monoclinic ordered Sn$_{1.5}$Ge$_{0.5}$SiN$_4$ (space group No. 6), +1.2% biaxial strain in the (001) plane by GGA-PBEsol (remark: doubtful) -> hole mass (harmonic mean over directions) 1.562 m_e
Sc2InAl2N5 (space group R-3m), -3.6% biaxial strain in the (11-20) plane, other dimensions held by GGA-PBE -> hole mass (harmonic mean over directions) 0.634 m_e, energy relative to the unstrained cell 49.37 meV/atom, mean in-plane stress, positive in tension -22.23 GPa
cubic antiperovskite Ca$_3$NSb, on the lattice of Ca3NBi by GLLB-SC -> hole mass (harmonic mean over directions) 0.243 m_e
orthorhombic NaOH (sodium hydroxide) (space group No. 57) by GGA-PBE (remark: doubtful) -> hole mass (harmonic mean over directions) 1.401 m_e
Sr2YInTe5 (space group Cmc21) by r²SCAN -> hole mass (harmonic mean over directions) 0.469 m_e
WMo3O8 (space group P-6m2), -2% uniaxial strain along [1-100] by rev-vdW-DF2 -> hole mass (harmonic mean over directions) 0.558 m_e, energy relative to the unstrained cell 6.543 meV/atom, uniaxial stress, positive in tension -8.943 GPa
cubic cesium antimonide by GLLB-SC -> hole mass (harmonic mean over directions) 0.982 m_e
monoclinic La$_2$ScInO$_6$ (space group No. 14), +1.12% shear strain between [010] and [001] by GGA-PBE (remark: doubtful) -> hole mass (harmonic mean over directions) 1.596 m_e